Relaxed structures from a DFT study of the reaction O-BCl2* + H2O2 → O-BCl(OOH)* + HCl (co-reactant's ligand exchange; following O-H* + BCl3 → O-BCl2* + HCl; the grafted B is bonded to one O of the surface) on α-cristobalite SiO2(101) with 4.9 single silanols per nm²

They can include metastable forms, forms that only their symmetry keeps from distorting, and reference structures, such as a clean host or a free molecule. Many lattices were held, and may come from another functional. Learned potentials proposed many of the starting structures, and made any amorphous part.

A slab (1 B, 2 Cl, 17 H, 66 O and 32 Si atoms), relaxed in r2SCAN+rVV10 with the first 40 atoms held:
118
Lattice="12.8567 0 0 -2.0524 12.6918 0 0 0 25" pbc="T T F"
H 7.08 2.814 6
H 3.353 5.987 6
H -0.375 9.16 6
H 8.755 12.333 6
H 1.73 0.184 6.474
H 10.859 3.357 6.474
H 7.132 6.53 6.474
H 3.405 9.703 6.474
O 5.86 1.102 7.332
O 2.133 4.275 7.332
O 11.262 7.448 7.332
O 7.535 10.621 7.332
Si 6.589 2.542 7.355
Si 2.862 5.715 7.355
Si -0.866 8.888 7.355
Si 8.264 12.061 7.355
Si 2.254 0.295 7.843
O 9.267 0.518 7.774
Si 11.383 3.467 7.843
O 5.539 3.691 7.774
Si 7.656 6.64 7.843
O 1.812 6.864 7.774
Si 3.929 9.813 7.843
O 10.941 10.037 7.774
O 0 2.816 7.898
O 9.129 5.989 7.898
O 5.402 9.162 7.898
O 1.675 12.335 7.898
Si 5.232 0.017 8.345
O 2.383 1.84 8.29
Si 1.505 3.19 8.345
O 11.512 5.013 8.29
Si 10.634 6.363 8.345
O 7.785 8.186 8.29
Si 6.907 9.536 8.345
O 4.058 11.358 8.29
O 7.806 2.577 8.414
O 4.078 5.75 8.414
O 0.351 8.923 8.414
O 9.481 12.096 8.414
Si 9.11 1.723 8.845
O 10.408 2.68 8.864
Si 5.378 4.89 8.853
O 6.678 5.851 8.865
Si 1.652 8.061 8.853
O 2.952 9.023 8.866
Si 10.777 11.237 8.853
O -0.773 12.189 8.866
O 5.252 0.668 9.823
O 1.534 3.839 9.82
O 10.665 7.024 9.814
O 6.882 10.17 9.834
O 8.945 1.142 10.344
O 5.198 4.294 10.344
O 1.485 7.441 10.337
O 10.543 10.668 10.345
O 0.112 2.17 11.246
O 9.162 5.399 11.208
O 1.736 11.717 11.226
Si 4.578 0.438 11.27
Si 0.876 3.599 11.27
Si 9.981 6.794 11.251
Si 6.263 9.961 11.306
O 5.457 8.559 11.355
O 3.571 1.645 11.624
O -0.155 4.799 11.598
O 8.98 8.015 11.582
O 5.264 11.181 11.678
Si 9.453 1.42 11.857
Si 5.685 4.514 11.875
Si 1.934 7.684 11.875
Si 11.064 10.863 11.868
O -0.325 10.219 12.021
O 10.9 0.776 12.139
O 7.161 3.91 12.124
O 9.584 2.992 12.179
O 5.797 6.089 12.212
O 3.402 7.082 12.187
O 2.053 9.264 12.166
O -1.645 12.425 12.246
Si 8.701 4.334 12.346
Si 1.206 10.628 12.305
O 5.757 0.47 12.386
Si 12.457 1.125 12.384
O 2.04 3.64 12.392
O 11.135 6.785 12.383
Si 4.951 7.443 12.42
O 7.454 10.005 12.393
Si -0.399 5.924 12.742
Si 5.071 12.382 12.734
O 8.364 0.708 12.821
Si 3.35 2.769 12.777
O 4.643 3.744 12.843
O 0.871 6.923 12.827
Si 8.754 9.116 12.752
O 10.038 10.09 12.854
O 1.461 11.309 13.746
O -0.163 1.791 13.848
O 8.933 4.993 13.816
O 5.189 8 13.944
O 8.353 8.379 14.148
H 0.735 1.727 14.205
O 2.972 2.1 14.203
H 9.841 4.953 14.154
O -0.77 5.213 14.158
H 6.122 8.121 14.191
O 4.905 11.683 14.221
H -0.316 4.396 14.393
H 8.799 7.555 14.373
H 3.847 10.645 14.462
H 3.514 1.413 14.619
O 3.096 9.997 14.745
B 1.782 10.865 15.028
H 4.696 12.276 14.96
H 4.151 8.626 15.401
O 3.68 9.334 15.895
Cl 0.592 9.803 15.867
Cl 2.342 12.337 16.073

A slab (1 B, 2 Cl, 17 H, 66 O and 32 Si atoms), relaxed in r2SCAN+rVV10 with the first 40 atoms held:
118
Lattice="12.8567 0 0 -2.0524 12.6918 0 0 0 25" pbc="T T F"
H 7.08 2.814 6
H 3.353 5.987 6
H -0.375 9.16 6
H 8.755 12.333 6
H 1.73 0.184 6.474
H 10.859 3.357 6.474
H 7.132 6.53 6.474
H 3.405 9.703 6.474
O 5.86 1.102 7.332
O 2.133 4.275 7.332
O 11.262 7.448 7.332
O 7.535 10.621 7.332
Si 6.589 2.542 7.355
Si 2.862 5.715 7.355
Si -0.866 8.888 7.355
Si 8.264 12.061 7.355
Si 2.254 0.295 7.843
O 9.267 0.518 7.774
Si 11.383 3.467 7.843
O 5.539 3.691 7.774
Si 7.656 6.64 7.843
O 1.812 6.864 7.774
Si 3.929 9.813 7.843
O 10.941 10.037 7.774
O 0 2.816 7.898
O 9.129 5.989 7.898
O 5.402 9.162 7.898
O 1.675 12.335 7.898
Si 5.232 0.017 8.345
O 2.383 1.84 8.29
Si 1.505 3.19 8.345
O 11.512 5.013 8.29
Si 10.634 6.363 8.345
O 7.785 8.186 8.29
Si 6.907 9.536 8.345
O 4.058 11.358 8.29
O 7.806 2.577 8.414
O 4.078 5.75 8.414
O 0.351 8.923 8.414
O 9.481 12.096 8.414
Si 9.11 1.722 8.849
Si 10.776 11.238 8.85
O 10.409 2.68 8.863
Si 5.379 4.891 8.851
O 6.678 5.851 8.863
Si 1.653 8.061 8.85
O 2.949 9.027 8.867
O -0.771 12.186 8.867
O 5.229 0.629 9.841
O 1.536 3.848 9.816
O 10.675 7.033 9.809
O 6.89 10.187 9.824
O 5.205 4.295 10.342
O 1.497 7.431 10.332
O 10.53 10.666 10.34
O 8.951 1.149 10.35
O 9.186 5.403 11.202
Si 9.993 6.804 11.247
Si 4.603 0.485 11.319
O 0.138 2.179 11.257
Si 0.885 3.615 11.27
O 5.433 8.606 11.332
Si 6.257 10 11.293
O 1.714 11.793 11.417
O 3.626 1.73 11.623
O -0.148 4.815 11.595
O 8.986 8.021 11.573
O 5.274 11.23 11.656
Si 9.466 1.423 11.864
Si 5.71 4.554 11.862
Si 1.956 7.685 11.864
Si 11.054 10.862 11.858
O -0.338 10.2 11.994
O 10.921 0.786 12.127
O 7.176 3.933 12.115
O 5.84 6.138 12.15
O 2.062 9.273 12.132
O 9.598 2.998 12.183
O 3.424 7.094 12.191
O -1.63 12.421 12.237
Si 8.719 4.342 12.342
O 5.797 0.515 12.408
Si 12.476 1.125 12.384
O 2.048 3.681 12.39
O 11.151 6.805 12.378
Si 4.976 7.474 12.397
O 7.45 10.012 12.38
Si 1.178 10.598 12.351
Si -0.385 5.943 12.738
Si 8.746 9.12 12.74
O 8.399 0.709 12.84
Si 3.38 2.846 12.78
O 0.887 6.944 12.827
Si 5.095 12.392 12.775
O 4.656 3.839 12.856
O 10.033 10.095 12.853
O 8.946 5.016 13.807
O -0.142 1.776 13.854
O 5.244 8.011 13.92
O 1.286 11.04 13.92
O 8.344 8.375 14.132
H 0.757 1.72 14.209
O 3.018 2.17 14.205
H 9.844 4.952 14.165
O -0.748 5.242 14.16
H 6.18 8.128 14.159
H 8.764 7.531 14.335
O 4.95 11.776 14.276
H -0.273 4.444 14.414
H 4.365 10.999 14.393
H 3.704 1.706 14.714
O 3.062 9.889 14.797
B 1.79 10.38 14.991
H 6.097 0.093 15.31
H 4.2 8.543 15.335
O 3.599 9.093 15.885
Cl 5.23 0.729 16.084
Cl 0.899 10.163 16.465

A slab (1 B, 2 Cl, 17 H, 66 O and 32 Si atoms), relaxed in r2SCAN+rVV10 with the first 40 atoms held:
118
Lattice="12.8567 0 0 -2.0524 12.6918 0 0 0 25" pbc="T T F"
H 7.08 2.814 6
H 3.353 5.987 6
H -0.375 9.16 6
H 8.755 12.333 6
H 1.73 0.184 6.474
H 10.859 3.357 6.474
H 7.132 6.53 6.474
H 3.405 9.703 6.474
O 5.86 1.102 7.332
O 2.133 4.275 7.332
O 11.262 7.448 7.332
O 7.535 10.621 7.332
Si 6.589 2.542 7.355
Si 2.862 5.715 7.355
Si -0.866 8.888 7.355
Si 8.264 12.061 7.355
Si 2.254 0.295 7.843
O 9.267 0.518 7.774
Si 11.383 3.467 7.843
O 5.539 3.691 7.774
Si 7.656 6.64 7.843
O 1.812 6.864 7.774
Si 3.929 9.813 7.843
O 10.941 10.037 7.774
O 0 2.816 7.898
O 9.129 5.989 7.898
O 5.402 9.162 7.898
O 1.675 12.335 7.898
Si 5.232 0.017 8.345
O 2.383 1.84 8.29
Si 1.505 3.19 8.345
O 11.512 5.013 8.29
Si 10.634 6.363 8.345
O 7.785 8.186 8.29
Si 6.907 9.536 8.345
O 4.058 11.358 8.29
O 7.806 2.577 8.414
O 4.078 5.75 8.414
O 0.351 8.923 8.414
O 9.481 12.096 8.414
Si 9.109 1.723 8.846
O 10.409 2.679 8.864
Si 5.378 4.891 8.853
O 6.678 5.851 8.865
Si 1.652 8.061 8.853
O 2.953 9.022 8.867
Si 10.777 11.237 8.853
O -0.773 12.189 8.866
O 5.252 0.669 9.823
O 1.535 3.84 9.819
O 10.669 7.023 9.814
O 6.882 10.166 9.835
O 8.944 1.145 10.346
O 5.198 4.298 10.346
O 1.481 7.443 10.337
O 10.541 10.67 10.347
O 0.118 2.163 11.244
O 9.162 5.394 11.203
Si 9.982 6.79 11.249
O 1.741 11.713 11.22
Si 4.58 0.435 11.27
Si 0.877 3.595 11.268
Si 6.265 9.956 11.309
O 5.457 8.555 11.357
O 3.568 1.638 11.628
O -0.157 4.792 11.596
O 8.98 8.01 11.578
O 5.266 11.176 11.682
Si 9.452 1.421 11.86
Si 5.682 4.514 11.878
Si 1.929 7.683 11.876
Si 11.062 10.862 11.87
O -0.325 10.22 12.016
O 10.9 0.779 12.14
O 7.159 3.914 12.128
O 9.582 2.992 12.189
O 5.792 6.088 12.224
O 3.397 7.08 12.183
O 2.049 9.262 12.173
Si 8.7 4.336 12.346
Si 1.205 10.629 12.303
O -1.649 12.422 12.256
O 5.76 0.466 12.384
Si 12.457 1.125 12.386
O 2.041 3.639 12.39
O 11.133 6.777 12.383
Si 4.944 7.443 12.424
O 7.456 9.997 12.396
Si -0.401 5.916 12.741
Si 5.072 12.378 12.736
O 8.366 0.702 12.822
Si 3.348 2.766 12.778
O 4.641 3.74 12.843
O 0.867 6.918 12.826
Si 8.756 9.106 12.752
O 10.04 10.083 12.855
O 1.459 11.322 13.738
O -0.163 1.801 13.846
O 8.934 5.006 13.812
O 5.172 8.006 13.947
H 9.842 4.963 14.15
O 8.364 8.361 14.145
H 0.737 1.743 14.201
O 2.964 2.103 14.205
O -0.768 5.196 14.154
H 6.103 8.128 14.199
O 4.905 11.681 14.224
H 8.78 7.511 14.337
H -0.34 4.358 14.361
H 3.834 10.649 14.47
H 3.503 1.414 14.625
O 3.08 10.007 14.753
B 1.768 10.884 15.026
H 4.708 12.276 14.964
H 4.122 8.628 15.413
O 3.657 9.341 15.905
Cl 0.565 9.834 15.86
Cl 2.328 12.357 16.067

A slab (1 B, 2 Cl, 17 H, 66 O and 32 Si atoms), relaxed in r2SCAN+rVV10 with the first 40 atoms held:
118
Lattice="12.8567 0 0 -2.0524 12.6918 0 0 0 25" pbc="T T F"
H 7.08 2.814 6
H 3.353 5.987 6
H -0.375 9.16 6
H 8.755 12.333 6
H 1.73 0.184 6.474
H 10.859 3.357 6.474
H 7.132 6.53 6.474
H 3.405 9.703 6.474
O 5.86 1.102 7.332
O 2.133 4.275 7.332
O 11.262 7.448 7.332
O 7.535 10.621 7.332
Si 6.589 2.542 7.355
Si 2.862 5.715 7.355
Si -0.866 8.888 7.355
Si 8.264 12.061 7.355
Si 2.254 0.295 7.843
O 9.267 0.518 7.774
Si 11.383 3.467 7.843
O 5.539 3.691 7.774
Si 7.656 6.64 7.843
O 1.812 6.864 7.774
Si 3.929 9.813 7.843
O 10.941 10.037 7.774
O 0 2.816 7.898
O 9.129 5.989 7.898
O 5.402 9.162 7.898
O 1.675 12.335 7.898
Si 5.232 0.017 8.345
O 2.383 1.84 8.29
Si 1.505 3.19 8.345
O 11.512 5.013 8.29
Si 10.634 6.363 8.345
O 7.785 8.186 8.29
Si 6.907 9.536 8.345
O 4.058 11.358 8.29
O 7.806 2.577 8.414
O 4.078 5.75 8.414
O 0.351 8.923 8.414
O 9.481 12.096 8.414
Si 9.11 1.722 8.844
O 10.408 2.68 8.864
Si 5.378 4.89 8.854
O 6.678 5.851 8.865
Si 1.652 8.061 8.853
O 2.952 9.022 8.867
Si 10.777 11.238 8.851
O -0.773 12.189 8.866
O 5.255 0.668 9.824
O 1.535 3.844 9.818
O 10.662 7.019 9.818
O 6.885 10.163 9.837
O 8.949 1.133 10.34
O 5.199 4.295 10.347
O 1.479 7.444 10.337
O 10.538 10.67 10.343
O 0.117 2.167 11.238
O 9.157 5.403 11.222
O 1.749 11.703 11.214
Si 4.584 0.426 11.27
Si 0.879 3.596 11.266
Si 9.982 6.794 11.258
Si 6.266 9.951 11.309
O 5.463 8.548 11.357
O 3.572 1.626 11.631
O -0.156 4.791 11.601
O 8.99 8.02 11.594
O 5.265 11.171 11.679
Si 9.461 1.415 11.851
Si 5.685 4.506 11.879
Si 1.933 7.679 11.875
Si 11.071 10.867 11.86
O -0.321 10.213 11.997
O 10.908 0.772 12.139
O 7.162 3.902 12.126
O 9.59 2.988 12.164
O 5.796 6.08 12.227
O 3.401 7.072 12.174
O 2.054 9.257 12.178
O -1.63 12.428 12.239
Si 1.206 10.622 12.296
O 5.762 0.451 12.388
Si 12.466 1.124 12.379
O 2.045 3.634 12.386
Si 8.702 4.325 12.35
O 11.138 6.78 12.389
Si 4.947 7.435 12.422
O 7.453 9.997 12.4
Si -0.396 5.917 12.745
Si 5.082 12.375 12.733
O 8.373 0.703 12.818
Si 3.35 2.757 12.777
O 4.644 3.73 12.843
O 0.875 6.913 12.827
Si 8.766 9.126 12.759
O 10.046 10.106 12.853
O 1.442 11.321 13.732
O -0.153 1.793 13.842
O 8.937 4.956 13.83
O 5.167 7.997 13.946
H 0.752 1.748 14.187
O 2.958 2.097 14.204
H 9.851 4.935 14.153
O -0.764 5.204 14.162
H 6.094 8.108 14.21
O 8.385 8.411 14.17
O 4.937 11.68 14.226
H -0.33 4.369 14.375
H 8.908 7.658 14.461
H 3.817 10.71 14.516
H 3.475 1.39 14.62
O 3.078 10.039 14.76
B 1.715 10.848 15.018
H 4.975 12.263 14.994
H 4.108 8.639 15.393
Cl 0.532 9.685 15.737
O 3.653 9.35 15.897
Cl 2.155 12.282 16.137

A slab (1 B, 2 Cl, 17 H, 66 O and 32 Si atoms), relaxed in r2SCAN+rVV10 with the first 40 atoms held:
118
Lattice="12.8567 0 0 -2.0524 12.6918 0 0 0 25" pbc="T T F"
H 7.08 2.814 6
H 3.353 5.987 6
H -0.375 9.16 6
H 8.755 12.333 6
H 1.73 0.184 6.474
H 10.859 3.357 6.474
H 7.132 6.53 6.474
H 3.405 9.703 6.474
O 5.86 1.102 7.332
O 2.133 4.275 7.332
O 11.262 7.448 7.332
O 7.535 10.621 7.332
Si 6.589 2.542 7.355
Si 2.862 5.715 7.355
Si -0.866 8.888 7.355
Si 8.264 12.061 7.355
Si 2.254 0.295 7.843
O 9.267 0.518 7.774
Si 11.383 3.467 7.843
O 5.539 3.691 7.774
Si 7.656 6.64 7.843
O 1.812 6.864 7.774
Si 3.929 9.813 7.843
O 10.941 10.037 7.774
O 0 2.816 7.898
O 9.129 5.989 7.898
O 5.402 9.162 7.898
O 1.675 12.335 7.898
Si 5.232 0.017 8.345
O 2.383 1.84 8.29
Si 1.505 3.19 8.345
O 11.512 5.013 8.29
Si 10.634 6.363 8.345
O 7.785 8.186 8.29
Si 6.907 9.536 8.345
O 4.058 11.358 8.29
O 7.806 2.577 8.414
O 4.078 5.75 8.414
O 0.351 8.923 8.414
O 9.481 12.096 8.414
Si 10.775 11.237 8.85
Si 9.107 1.72 8.852
O 10.409 2.675 8.866
Si 5.38 4.894 8.854
O 6.682 5.849 8.865
Si 1.651 8.064 8.855
O 2.953 9.022 8.866
O -0.773 12.187 8.868
O 5.25 0.651 9.832
O 1.53 3.817 9.831
O 10.667 7.01 9.82
O 6.929 10.186 9.821
O 10.525 10.657 10.335
O 8.922 1.144 10.352
O 5.198 4.33 10.358
O 1.466 7.484 10.352
O 9.238 5.309 11.214
O 5.494 8.483 11.206
O 1.736 11.683 11.235
Si 4.582 0.402 11.279
O 0.112 2.131 11.264
Si 0.876 3.56 11.281
Si 10.001 6.738 11.258
Si 6.276 9.898 11.262
O 3.588 1.615 11.647
O -0.152 4.761 11.616
O 8.961 7.924 11.6
O 5.239 11.085 11.633
Si 9.422 1.346 11.881
Si 5.685 4.534 11.891
Si 1.939 7.693 11.89
Si 11.046 10.823 11.858
O -0.341 10.172 11.985
O 10.888 0.725 12.116
O 7.16 3.924 12.124
O 3.418 7.096 12.129
O 9.53 2.905 12.28
O 5.796 6.096 12.291
O 2.046 9.263 12.257
Si 1.172 10.614 12.318
O -1.657 12.379 12.265
O 5.76 0.396 12.399
Si 12.44 1.078 12.388
O 2.04 3.6 12.405
Si 8.709 4.292 12.369
O 11.161 6.765 12.385
Si 4.963 7.476 12.372
O 7.435 9.926 12.386
Si 5.049 12.253 12.726
O 8.364 0.552 12.822
Si 3.365 2.755 12.785
O 4.645 3.742 12.84
Si -0.378 5.899 12.751
O 0.896 6.891 12.831
Si 8.745 9.045 12.751
O 10.023 10.033 12.832
O 1.29 11.355 13.744
O 8.937 5.001 13.82
O 5.187 8.217 13.808
O -0.204 1.74 13.858
O 3.03 2.097 14.229
H 9.84 4.95 14.169
O -0.748 5.196 14.172
H 6.082 8.159 14.174
O 8.382 8.325 14.164
O 4.773 11.568 14.207
H 0.658 1.594 14.273
H 8.736 7.441 14.318
H 4.841 10.602 14.279
H -0.31 4.366 14.391
H 3.623 1.431 14.597
H 3.542 12.051 14.937
B 1.526 11.194 15.091
O 2.644 12.383 15.339
Cl 2.295 9.627 15.621
Cl 0.146 11.738 16.198
O 2.994 12.572 16.738
H 2.103 12.44 17.129

A slab (1 B, 2 Cl, 17 H, 66 O and 32 Si atoms), relaxed in r2SCAN+rVV10 with the first 40 atoms held:
118
Lattice="12.8567 0 0 -2.0524 12.6918 0 0 0 25" pbc="T T F"
H 7.08 2.814 6
H 3.353 5.987 6
H -0.375 9.16 6
H 8.755 12.333 6
H 1.73 0.184 6.474
H 10.859 3.357 6.474
H 7.132 6.53 6.474
H 3.405 9.703 6.474
O 5.86 1.102 7.332
O 2.133 4.275 7.332
O 11.262 7.448 7.332
O 7.535 10.621 7.332
Si 6.589 2.542 7.355
Si 2.862 5.715 7.355
Si -0.866 8.888 7.355
Si 8.264 12.061 7.355
Si 2.254 0.294 7.843
O 9.266 0.518 7.774
Si 11.383 3.467 7.843
O 5.539 3.691 7.774
Si 7.656 6.64 7.843
O 1.812 6.864 7.774
Si 3.929 9.813 7.843
O 10.942 10.037 7.774
O 0 2.816 7.898
O 9.129 5.989 7.898
O 5.402 9.162 7.898
O 1.675 12.335 7.898
Si 5.232 0.017 8.345
O 2.383 1.84 8.29
Si 1.505 3.19 8.345
O 11.512 5.013 8.29
Si 10.634 6.363 8.345
O 7.785 8.186 8.29
Si 6.907 9.536 8.345
O 4.058 11.358 8.29
O 7.806 2.577 8.414
O 4.078 5.75 8.414
O 0.351 8.923 8.414
O 9.48 12.096 8.414
Si 9.11 1.722 8.845
O 10.408 2.679 8.865
Si 5.378 4.89 8.854
O 6.678 5.851 8.866
Si 1.652 8.062 8.853
O 2.953 9.022 8.868
Si 10.777 11.238 8.851
O -0.773 12.189 8.867
O 5.257 0.669 9.824
O 1.534 3.842 9.819
O 10.661 7.022 9.817
O 6.887 10.166 9.835
O 8.95 1.132 10.341
O 5.198 4.296 10.346
O 1.482 7.446 10.338
O 10.538 10.667 10.342
O 0.115 2.172 11.247
O 9.158 5.406 11.223
O 1.749 11.707 11.214
Si 4.587 0.428 11.27
Si 0.88 3.6 11.27
Si 9.982 6.798 11.259
Si 6.269 9.957 11.307
O 5.468 8.552 11.36
O 3.575 1.631 11.631
O -0.151 4.799 11.605
O 8.989 8.024 11.598
O 5.265 11.177 11.671
Si 9.463 1.416 11.85
Si 5.686 4.508 11.878
Si 1.937 7.685 11.875
Si 11.074 10.867 11.858
O -0.319 10.213 11.995
O 10.909 0.772 12.141
O 7.162 3.903 12.125
O 9.591 2.99 12.162
O 5.798 6.082 12.225
O 3.405 7.077 12.176
O 2.059 9.263 12.177
O -1.627 12.429 12.232
Si 8.703 4.327 12.349
Si 1.208 10.625 12.297
O 5.764 0.451 12.39
Si 12.467 1.122 12.383
O 2.047 3.637 12.388
O 11.139 6.784 12.388
Si 4.952 7.438 12.423
O 7.457 10.008 12.397
Si -0.393 5.926 12.746
Si 5.085 12.376 12.731
O 8.374 0.706 12.818
Si 3.352 2.76 12.779
O 4.645 3.735 12.844
O 0.878 6.922 12.828
Si 8.766 9.133 12.759
O 10.05 10.107 12.855
O 1.441 11.325 13.732
O 8.936 4.955 13.83
O -0.154 1.778 13.851
O 5.172 7.997 13.949
H 0.751 1.734 14.196
O 2.963 2.099 14.205
H 9.85 4.934 14.153
O -0.763 5.22 14.166
H 6.1 8.116 14.208
O 8.375 8.424 14.171
O 4.947 11.676 14.221
H -0.297 4.413 14.41
H 8.895 7.67 14.468
H 3.817 10.72 14.521
H 3.482 1.392 14.62
O 3.078 10.049 14.763
B 1.713 10.857 15.021
H 5.028 12.248 14.993
H 4.112 8.648 15.39
Cl 0.532 9.695 15.743
O 3.654 9.355 15.898
Cl 2.151 12.294 16.136

A slab (1 B, 1 Cl, 16 H, 66 O and 32 Si atoms), relaxed in r2SCAN+rVV10 with the first 40 atoms held:
116
Lattice="12.8567 0 0 -2.0524 12.6918 0 0 0 25" pbc="T T F"
H 7.08 2.814 6
H 3.353 5.987 6
H -0.375 9.16 6
H 8.755 12.333 6
H 1.73 0.184 6.474
H 10.859 3.357 6.474
H 7.132 6.53 6.474
H 3.405 9.703 6.474
O 5.86 1.102 7.332
O 2.133 4.275 7.332
O 11.262 7.448 7.332
O 7.535 10.621 7.332
Si 6.589 2.542 7.355
Si 2.862 5.715 7.355
Si -0.866 8.888 7.355
Si 8.264 12.061 7.355
Si 2.254 0.295 7.843
O 9.267 0.518 7.774
Si 11.383 3.467 7.843
O 5.539 3.691 7.774
Si 7.656 6.64 7.843
O 1.812 6.864 7.774
Si 3.929 9.813 7.843
O 10.941 10.037 7.774
O 0 2.816 7.898
O 9.129 5.989 7.898
O 5.402 9.162 7.898
O 1.675 12.335 7.898
Si 5.232 0.017 8.345
O 2.383 1.84 8.29
Si 1.505 3.19 8.345
O 11.512 5.013 8.29
Si 10.634 6.363 8.345
O 7.785 8.186 8.29
Si 6.907 9.536 8.345
O 4.058 11.358 8.29
O 7.806 2.577 8.414
O 4.078 5.75 8.414
O 0.351 8.923 8.414
O 9.481 12.096 8.414
Si 10.775 11.238 8.848
Si 9.108 1.72 8.852
O 10.409 2.677 8.865
Si 5.379 4.892 8.855
O 6.681 5.849 8.865
Si 1.651 8.064 8.854
O 2.953 9.022 8.867
O -0.771 12.186 8.869
O 5.251 0.652 9.829
O 1.535 3.826 9.826
O 10.666 7.009 9.821
O 6.92 10.178 9.826
O 10.523 10.662 10.335
O 8.934 1.142 10.351
O 5.193 4.322 10.356
O 1.459 7.488 10.352
O 0.127 2.118 11.236
O 9.226 5.311 11.21
O 5.492 8.483 11.23
O 1.767 11.671 11.238
Si 4.6 0.404 11.282
Si 0.882 3.553 11.273
Si 9.999 6.734 11.259
Si 6.272 9.903 11.274
O 3.581 1.599 11.641
O -0.157 4.744 11.613
O 8.967 7.926 11.604
O 5.243 11.091 11.653
Si 9.429 1.348 11.882
Si 5.679 4.515 11.893
Si 1.934 7.672 11.891
Si 11.044 10.828 11.855
O -0.337 10.182 11.975
O 10.9 0.734 12.125
O 7.157 3.911 12.119
O 3.414 7.08 12.124
O 9.537 2.91 12.272
O 5.79 6.079 12.29
O 2.038 9.239 12.289
Si 1.18 10.599 12.294
O -1.651 12.38 12.274
O 5.78 0.419 12.391
Si 12.452 1.087 12.379
O 2.04 3.587 12.399
Si 8.703 4.289 12.364
O 11.161 6.751 12.384
Si 4.959 7.459 12.378
O 7.439 9.923 12.393
O 8.376 0.558 12.822
Si 3.359 2.731 12.79
O 4.642 3.718 12.841
Si -0.384 5.878 12.751
O 0.895 6.868 12.832
Si 8.75 9.047 12.755
O 10.029 10.036 12.833
Si 5.052 12.26 12.755
O 1.35 11.335 13.74
O -0.172 1.77 13.838
O 8.927 4.999 13.815
O 5.165 8.175 13.829
H 0.732 1.728 14.186
O 3.002 2.061 14.217
H 9.826 4.937 14.172
O -0.751 5.174 14.171
H 6.06 8.119 14.195
O 8.4 8.329 14.173
O 4.767 11.617 14.232
H 8.756 7.445 14.323
H -0.337 4.326 14.373
H 4.955 10.678 14.357
H 3.609 1.418 14.635
B 1.233 11.015 15.036
H 3.37 12.43 15.118
O 4.634 0.182 15.507
Cl 0.307 9.635 15.612
O 1.837 11.734 16.031

A slab (1 B, 1 Cl, 16 H, 66 O and 32 Si atoms), relaxed in r2SCAN+rVV10 with the first 40 atoms held:
116
Lattice="12.8567 0 0 -2.0524 12.6918 0 0 0 25" pbc="T T F"
H 7.08 2.814 6
H 3.353 5.987 6
H -0.375 9.16 6
H 8.755 12.333 6
H 1.73 0.184 6.474
H 10.859 3.357 6.474
H 7.132 6.53 6.474
H 3.405 9.703 6.474
O 5.86 1.102 7.332
O 2.133 4.275 7.332
O 11.262 7.448 7.332
O 7.535 10.621 7.332
Si 6.589 2.542 7.355
Si 2.862 5.715 7.355
Si -0.866 8.888 7.355
Si 8.264 12.061 7.355
Si 2.254 0.295 7.843
O 9.267 0.518 7.774
Si 11.383 3.467 7.843
O 5.539 3.691 7.774
Si 7.656 6.64 7.843
O 1.812 6.864 7.774
Si 3.929 9.813 7.843
O 10.941 10.037 7.774
O 0 2.816 7.898
O 9.129 5.989 7.898
O 5.402 9.162 7.898
O 1.675 12.335 7.898
Si 5.232 0.017 8.345
O 2.383 1.84 8.29
Si 1.505 3.19 8.345
O 11.512 5.013 8.29
Si 10.634 6.363 8.345
O 7.785 8.186 8.29
Si 6.907 9.536 8.345
O 4.058 11.358 8.29
O 7.806 2.577 8.414
O 4.078 5.75 8.414
O 0.351 8.923 8.414
O 9.481 12.096 8.414
Si 10.773 11.237 8.849
Si 9.109 1.721 8.852
O 10.409 2.677 8.864
Si 5.379 4.893 8.855
O 6.681 5.848 8.865
Si 1.651 8.064 8.854
O 2.953 9.023 8.867
O -0.772 12.184 8.869
O 5.242 0.625 9.845
O 1.535 3.831 9.822
O 10.675 7.013 9.818
O 6.93 10.18 9.823
O 10.505 10.662 10.333
O 8.939 1.153 10.354
O 5.192 4.327 10.357
O 1.465 7.487 10.354
O 0.136 2.118 11.234
O 9.22 5.324 11.198
O 5.471 8.502 11.214
Si 4.6 0.393 11.308
Si 0.882 3.558 11.268
Si 10 6.743 11.251
Si 6.268 9.912 11.263
O 1.733 11.68 11.298
O -0.164 4.744 11.606
O 8.968 7.936 11.587
O 5.255 11.117 11.625
O 3.608 1.613 11.665
Si 9.429 1.372 11.884
Si 5.679 4.537 11.89
Si 1.931 7.677 11.895
Si 11.021 10.826 11.855
O -0.368 10.163 11.967
O 10.897 0.757 12.137
O 7.155 3.927 12.121
O 3.413 7.094 12.139
O 9.539 2.935 12.273
O 5.795 6.103 12.274
O 2.022 9.246 12.288
Si 1.135 10.588 12.329
O -1.664 12.378 12.267
O 5.771 0.375 12.427
Si 12.455 1.093 12.379
O 2.044 3.605 12.387
Si 8.7 4.31 12.359
O 11.156 6.753 12.382
Si 4.958 7.479 12.372
O 7.425 9.918 12.391
Si -0.389 5.877 12.745
O 8.367 0.595 12.822
Si 3.364 2.759 12.794
O 4.64 3.754 12.848
O 0.888 6.868 12.829
Si 8.735 9.041 12.75
O 10.006 10.04 12.839
Si 5.078 12.255 12.763
O -0.154 1.778 13.836
O 8.922 5.035 13.805
O 5.185 8.202 13.817
O 1.171 11.249 13.814
H 0.757 1.751 14.169
O 2.988 2.114 14.229
H 9.82 4.972 14.165
O -0.753 5.166 14.164
H 6.086 8.154 14.17
O 8.385 8.298 14.155
O 4.919 11.56 14.233
H -0.365 4.302 14.343
H 8.696 7.39 14.265
H 4.956 10.594 14.276
H 3.562 1.444 14.638
B 1.978 11.295 14.89
O 2.325 12.569 15.273
Cl 2.517 9.854 15.727
H 4.106 12.364 15.807
O 3.319 12.646 16.32
